First-principles data

## cubic ReAlBaNaO6 (#216)
a learned potential, on a structure that the potential relaxed and DFT didn't results
volume after relaxation with a machine-learning interatomic potential instead of DFT: 11.37 Å3/atom
formation energy from a machine-learning potential on its own relaxed structure without DFT relaxation: -2.468 eV atom⁻¹
ΔE_MLIP vs. competing phases (MLIP-relaxed, not DFT-relaxed): 117 meV per atom